r²SCAN gives a neutral O vacancy in alpha-AlO(OH) (O-rich chemical potential, lattice site 4c, frac. coords. [0.45, 0.25, 0.3]) a ΔEf of 4.8 eV. r²SCAN predicts that a neutral Ba vacancy in Ba3Al2Sn2 [Immm] (site 4j at 0.5 0 0.18, Ba-rich) has a ΔEf of 2.3 eV. r²SCAN gives a neutral Se vacancy in CuZn2AlSe4 [I-42m] (Se-rich) a ΔEf of 3.7 eV. r²SCAN predicts that a neutral Pd vacancy in CaPd2Ag10 [Fmmm] (at the Pd-rich extreme) has a ΔEf of 1.2 eV. r²SCAN predicts that a neutral Zr vacancy in ZrNi4Sn [F-43m] (at the Zr-rich extreme) has a ΔEf of 1.9 eV. r²SCAN gives a neutral Cr vacancy in AlB2-type CrB2 (at the Cr-rich extreme) a ΔEf of 1.4 eV. r²SCAN predicts that a neutral Zn vacancy in Cd5ZnO6 [C2/m] (at the Zn-rich extreme) has a ΔEf of 4.6 eV. r²SCAN gives a neutral Sn vacancy in Mn3SnN antiperovskite (at the Sn-rich extreme) (remark: ends as Mn on Sn's site beside a vacancy of Mn) a ΔEf of 1.2 eV. r²SCAN predicts that a neutral Sc vacancy in ScMn6Sn6 [P6/mmm] (at the Sc-rich extreme) has a ΔEf of 2.0 eV. r²SCAN predicts that a neutral Ir vacancy in La3YIr8 [R3m] (Wyckoff position 3a at (0, 0, 0.81), Ir-rich limit) has a ΔEf of 1.9 eV. r²SCAN gives a neutral C vacancy in Ti4C3N [Pm-3m] (at the C-rich extreme) a ΔEf of 0.8 eV. r2SCAN+rVV10 gives a neutral Al vacancy in In3AlSb4 [I-42m] (at the Al-rich extreme) a ΔEf of 2.5 eV.